DFT results

formula & space group & system & functional & remark & formation enthalpy [eV] \\
\hline
Hf3TiVN5 & R3m & neutral V-on-Ti antisite, 40-atom cell, from the pure elements & DFT (r2SCAN) & doubtful: the cells may be in different spin or electronic states, so their differences needn't come from the stated change & 0.45 \\
Al$_2$N$_8$Sn$_3$Zn$_3$ & Pm, monoclinic & neutral N vacancy defect (site 3 of 8), 32-atom cell, from the pure elements & DFT (LDA) & doubtful: it includes the strain energy of another functional's geometry & 2.88 \\
Cu$_3$MnTe$_4$ & P$\bar{4}$3m, cubic & neutral Mn vacancy defect, 32-atom cell, from the pure elements & DFT-PBEsol & - & 1.54 \\
WSSe & Pnma & neutral W vacancy, 24-atom cell, from the pure elements & HSE06+D3(BJ) & doubtful: it includes the strain energy of another functional's geometry & 6.10 \\
CoFeRh$_4$ & Pmmm, orthorhombic & neutral Rh vacancy defect (next to 4 Co and 8 Rh), 48-atom cell, from the pure elements & SevenNet-l3i5 (machine-learned potential) & - & 0.87 \\
ordered InSe$_{0.75}$S$_{0.25}$ & Pmm2, orthorhombic & neutral S on the Se site (site 3 of 3), 32-atom cell, from the pure elements & rVV10 & - & -0.27 \\
Ca2AuGa & Fm-3m & neutral Ga vacancy, 32-atom cell, from the pure elements & DFT-PBEsol & - & 0.59 \\
AgAu$_3$Zn$_4$ & R$\bar{3}$m, rhombohedral & neutral Au vacancy defect (14-fold site), 32-atom cell, from the pure elements & DFT (r2SCAN) & - & 0.83 \\
AlAu$_4$ & I4/m, tetragonal & neutral Al vacancy defect, 25-atom cell, Au-rich & WC & doubtful: it includes the strain energy of another functional's geometry & 0.55 \\
PPt$_6$Y$_2$ & C2/m, monoclinic & neutral native Pt interstitial, 36-atom cell, from the pure elements & hybrid DFT (HSE06) & doubtful: it includes the strain energy of another functional's geometry & 2.36 \\
Au$_4$ScV & P4/mmm, tetragonal & neutral Au on the Sc site, 24-atom cell, from the pure elements & DFT (r2SCAN) & - & 3.01 \\
Fe$_3$Ni & R$\bar{3}$m, rhombohedral & neutral Ni vacancy defect, 32-atom cell, Ni-rich & MACE-MPA-0 (machine-learned potential) & - & 1.78 \\